Simulation summary

Calculations on Ga3BO6 [Pnma] with r²SCAN yield an E_form of -2.19 eV atom⁻¹.
With r²SCAN, we obtain for AlPtSc [Pnma] a resistivity ρ at 300 K of 30.4 μΩ-cm.
With r²SCAN, we obtain for W3TiKSi8N16 [P-6m2] an E_form of -1.16 eV atom⁻¹.
With r2SCAN, quasi-harmonic to first order, we obtain for LiLa2LuSi2O8F2 [P21] a direction-averaged linear expansion coefficient αL(300 K) computed with the r2SCAN functional of 8.8 ×10⁻⁶ K⁻¹, an average Grüneisen parameter at 300 K (r2SCAN) of 1.16, an αV BT (300 K, r²SCAN) of 2.75 MPa/K, a coefficient of thermal expansion αa in the a direction at 300 K calculated with r2SCAN of 6.2 ×10⁻⁶ K⁻¹, a linear thermal expansion coefficient along the b axis at 300 K (r2SCAN) of -1.3 ×10⁻⁶ K⁻¹ and a coefficient of linear thermal expansion parallel to c at 300 K from DFT with the r2SCAN functional of 19.7 ×10⁻⁶ K⁻¹.
Calculations on WMg3N4 [I-43m] with r²SCAN yield a cell volume per atom of 10.1 Å³ per atom.
With r2SCAN+rVV10, we obtain for Al2CdTe4 [Pc] a theoretical density of 4.96 g cm⁻³, a formation energy with respect to competing phases of 5 meV per atom and a cohesive energy of 3.22 eV atom⁻¹. In experiments on Al2CdTe4 (defect chalcopyrite (uncertain), I-4), the density is 5.1 g/cm³.
With r²SCAN, we obtain for Sn2Hf5C4 [P-3m1] a theoretical density of 10.90 g cm⁻³, a cohesive energy of 7.07 eV atom⁻¹ and a DOS at EF of 0.42 per eV per atom.
Calculations on V3Zr2ScN3 [P4/mmm] with r²SCAN yield an E_form of -1.39 eV atom⁻¹.
With r²SCAN, we obtain for AlGaAg2O4 [P-3m1] a computed energy band gap of 1.49 eV.
With r²SCAN, we obtain for ZnBa3O4 [Pmc21] a cell volume per atom of 19.0 Å³ per atom.
With LDA against the same mixture relaxed again, we obtain for SnInI4 [P1] (compare: mixture) an energy above the competing phase assemblage in the local-density approximation of 54 meV per atom.
With r²SCAN, we obtain for the (010) facet of Ga15V47TiBC16 [P1] a specific surface energy of 2.53 J m⁻².
Calculations on Hf3N4 (hafnium(IV) nitride) [Pnma] with r²SCAN yield a theoretical density of 11.97 g cm⁻³, a formation energy with respect to competing phases of 83 meV per atom and a cohesive energy of 7.25 eV atom⁻¹. Experimentally, Hf3N4 (cubic (c-Hf3N4), I-43d) has a density of 13.06 g/cm³.
Calculations on Cu5Sb4Te5 [Imm2] with r²SCAN yield an E_form of -0.09 eV atom⁻¹.
With r²SCAN, we obtain for the (001) facet of NaBC7 [P1] a specific surface energy of 0.27 J m⁻².
With r2SCANh, we obtain for Ti2K2S5 [C2/c] a computed energy band gap of 2.11 eV.
Calculations on Si5C5H2 [P3m1] with r2SCAN+rVV10 yield an E_form of -0.27 eV atom⁻¹.
With r²SCAN, we obtain for Cu4BiNaKO8 [Pc] a cell volume per atom of 13.5 Å³ per atom.
Calculations on Hf2CoTe2 [C2/m] with r2SCAN+rVV10 yield a net magnetic moment μ of 0.00 μB/atom.
With r²SCAN, we obtain for Mo4NbB5 [I41/a] an E_form of -0.59 eV atom⁻¹.
With r2SCAN+U+rVV10, we obtain for beta-copper(II) pyrovanadate a computed Eg (direct) of 2.23 eV.
Calculations on Ti15Sn4WO40 [P1] with r2SCAN, without spin-orbit coupling, averaged at 300 K, over all directions yield a ⟨mh*⟩ of 26.16 m_0.
With r²SCAN, we obtain for the (112) facet of TaHfSi [Pnma] a specific surface energy of 2.52 J m⁻².
Calculations on CsIn2GaSb2Te2 [I-4m2] with G0W0 with spin-orbit coupling yield a computed energy band gap of 0.85 eV.